Computed values

With HISS, we obtain for the Al–Ga complex (Al_{Si}–Ga_{Si}) in c-elemental silicon (net spin moment: 0 μB for charge 0, 1 μB for charge -1) (remark: such values missed their lab check) a PL band width W(0 K) for electron capture by the 0 state of 0.23 eV and a full width at half maximum of the emission band at 0 K for hole capture at charge -1 of 0.17 eV.

With DD-r2SCAN, we obtain for Mn on Si's site in Si2N2O (Cmc21) (net spin 4 μB at charge -1 and 5 μB at charge -2) (remark: such values missed their lab check) a PL band width W(0 K) for electron capture by the -1 state of 0.61 eV and a full width at half maximum of the emission band at 0 K for hole capture at charge -2 of 0.59 eV.

Calculations on the Fe–vacancy complex (Fe_{Ga}–V_{N}) in alpha-gallium mononitride (μ_tot(q = +3) = 5 μB, μ_tot(q = +2) = 4 μB, q = +3 in a metastable atomic configuration) with HISS (remark: such values missed their lab check) yield a PL band width W(0 K) for electron capture by the +3 state of 0.40 eV.

Calculations on Mo at the Al position in wurtzite aluminium nitride (P6₃mc, no. 186) (net spin moment: 1 μB for charge +2, 2 μB for charge +1) with DD-r2SCAN (remark: such values missed their lab check) yield a PL band width W(0 K) for electron capture by the +2 state of 0.60 eV and a full width at half maximum of the emission band at 0 K for hole capture at charge +1 of 0.58 eV.

Calculations on Rh on In's site in zinc-blende InP (F-43m) (net spin 1 μB at charge +1 and 2 μB at charge 0) with HISS (remark: the spin is unsure; such values missed their lab check) yield a PL band width W(0 K) for electron capture by the +1 state of 0.16 eV and a full width at half maximum of the emission band at 0 K for hole capture at charge 0 of 0.15 eV.

With HISS, we obtain for Ti on a lattice site in C (carbon) (Fd-3m, no. 227) (net spin moment: 1 μB for charge +1, 0 μB for charge 0) (remark: such values missed their lab check) a PL band width W(0 K) for electron capture by the +1 state of 0.38 eV.

With DD-r2SCAN, we obtain for As at the Ga position in monoclinic gallium sesquioxide (6-coordinate Ga site, mean Ga–O bond length 2.00 Å, spin-only moments 1 μB (charge +1) and 0 μB (charge 0), charge +1 in a higher-lying local minimum) (remark: one charge is never the lowest (negative U); the host also self-traps holes; such values missed their lab check) a full width at half maximum of the emission band at 0 K for hole capture at charge 0 of 0.53 eV.

Calculations on the W–vacancy complex (W_{Hf}–V_{O}) in baddeleyite-type hafnium(IV) oxide (4-coordinate O site, mean O–Hf bond length 2.20 Å, spin-only moments 2 μB (charge +2) and 1 μB (charge +1), charge +2 in a higher-lying local minimum) with r2SCAN meta-GGA (remark: such values missed their lab check) yield a PL band width W(0 K) for electron capture by the +2 state of 0.47 eV.